Calculated properties

According to r2SCAN+rVV10, the (201) face of titanium vanadium oxide (TiV2O4) (Cmmm, #65) has an IE (semilocal DFT) of 3.17 eV and a depth of the conduction band minimum below the vacuum level in semilocal DFT of 2.74 eV. According to derived from HSE06, and from the study of self-trapping (r2SCAN, with the carrier's self-interaction removed), with any spin-orbit correction, Ba2Sn3S8 (Pc) has a calculated E_g (incl. any SOC shift) − small electron polaron level depth of 1.08 eV. At the r2SCAN meta-GGA level, TiPtZn2 (Fm-3m) (no spin) shows an atomic volume of 14.3 Å³ per atom. At the r2SCAN meta-GGA level, the Sc-Rh-Sn compound ScRh36Sn23 (R3, #146) shows a rigidity modulus of 48 GPa and a Young's modulus of elasticity of 130 GPa. According to r2SCAN meta-GGA, ordered Cd0.2Zn0.8Te0.8S0.2 (Imm2, #44) has a rigidity modulus of 24 GPa and a Young's modulus of elasticity of 62 GPa. At the TASK level, lanthanum zirconium oxide (La2ZrO5) (Pnma, #62) shows a calculated TASK lowest direct band gap minus fundamental band gap of 0.20 eV. According to r2SCAN meta-GGA, the (110) surface of Tc3FeGa4 (P4/mmm) has a work function φ of 4.73 eV. According to HSE06 hybrid DFT, cadmium tin oxide (Cd2SnO4) (Pbam, #55) has a calculated band gap of 2.10 eV. At the HSE06 hybrid DFT level, magnesium nickel oxide (Mg3NiO4) (Pm-3m, #221) shows an atomic volume of 9.2 Å³ per atom. According to r2SCAN+rVV10, Ge2Te2S (Cmc21) has a net magnetization of 0.00 μ_B/atom. At the r2SCAN meta-GGA level, the (01-12) face of Ti8C3N2 (R-3m, #166) (remark: on the Ti2C side of (01−12), with the saddle 0.90 eV below the gas) shows an E_a(H2O(g) dissociative adsorption, r2SCAN) of 0.00 eV. According to r2SCAN meta-GGA, sodium vanadium oxide (NaV2O4) (C2/c, #15) has a bulk elastic modulus of 84 GPa. According to HSE06 hybrid DFT, Cu8Hg4PdGe3Te8S8 (Imm2, #44) has a calculated band gap of 0.00 eV. According to r2SCAN+rVV10, CsZr2Br9 (P2/c) has a net magnetization of 0.00 μ_B/atom. At the DFT-LDA level, interstitial F in Sc5As4Te (Immm, #71) shows a binding energy of a single interstitial F atom of 2.41 eV, a volume change on inserting one F atom of 10.9 Å3 and a difference in total cell magnetic moment (with minus without one interstitial F atom) of 0.00 μB. At the r2SCAN+rVV10 level, the (023) surface of CeHf2N4 (Cmcm) shows a surface energy γ of 1.91 J/m^2. According to r2SCAN+rVV10, Sn24Ge7VTe32 (R3m, #160) has a rigidity modulus of 23 GPa and a Young's modulus of elasticity of 58 GPa. At the the study of adsorption in HSE06 (starting from r2SCAN's structures) level, the (100) face of Ba-Ir-Zn compound BaIrZn2 (Cmcm, #63) shows a C adsorption energy (HSE06) of 3.14 eV, an O adsorption energy (HSE06) of -0.79 eV and a carbon adsorption energy minus oxygen adsorption energy with the HSE06 hybrid functional of 3.936 eV. According to HSE06 hybrid DFT, silver zinc nickel oxide (AgZn7Ni8O16) (R-3m, #166) has an E_f of -1.31 eV/atom. At the r2SCAN+rVV10 level, cubic Sr2Si (Fm-3m) shows a crystallographic density D_x of 3.08 g/cc, a ΔE vs. competing phases of 19 meV per atom and a cohesive energy per atom of 3.36 eV/atom. According to r2SCAN meta-GGA, the Ru-Cu compound Ru63Cu (Fmm2, #42) has a rigidity modulus of 202 GPa and a Young's modulus of elasticity of 505 GPa. According to r2SCAN+rVV10, TlInTe (P3m1) has an atomic volume of 32.8 Å³ per atom. At the r2SCAN meta-GGA level, the (110) face of potassium zinc indium selenide (KZnInSe3) (Cmcm, #63) shows a surface energy γ of 0.31 J/m^2. According to r2SCAN+rVV10, the (0001) face of strontium nitride (Sr2N) (R-3m, #166) has a surface energy γ of 0.46 J/m^2.